Computed values

Q: What does HSE06 give for Cu$_{3}$TaSe$_{3}$S (R3m, rhombohedral) (remark: doubtful: it includes the strain energy of another functional's geometry)?
A: The excess enthalpy over a mechanical mixture of P$\bar{4}$3m Cu$_{3}$TaS$_{4}$ and P$\bar{4}$3m Cu$_{3}$TaSe$_{4}$ is -2.049 meV/atom.

Q: What does PBEsol give for the (0001) surface of Li$_{3}$Ga$_{2}$ (R$\bar{3}$m, rhombohedral) (18.4 Å thin film)?
A: The DOS within ~0.2 eV of E$_{F}$ is 0.348 states/eV per atom.